hybrid DFT (HSE06) run on CaZn₇O₈ (P3m1, no. 156) finished: calculated direct band gap = 2.825 eV
LAK run on AgPS (Pnma, no. 62), +2.4% isotropic strain within the (001) plane finished: calculated direct band gap = 0.646 eV